{"compound": "HfO2(001) (monoclinic, hydroxylated, bridging OH at 7.6 nm⁻²)", "system": "surface Hf atom (bonded to 6 O, and to F of the adsorbate; 1.1 Å below the adsorbate-free surface's top heavy atom) beside intact adsorbed XeF2, coverage = 0.95/nm2", "method": "PBEsol ΔSCF on r2SCAN+rVV10 geometries", "remark": "its lab check passed, but had no case like this; at best metastable, as a reacted form is lower; less sure for a transition metal in a compound", "ΔE_B(Hf 4f7/2) relative to the substrate line [eV]": 0.05}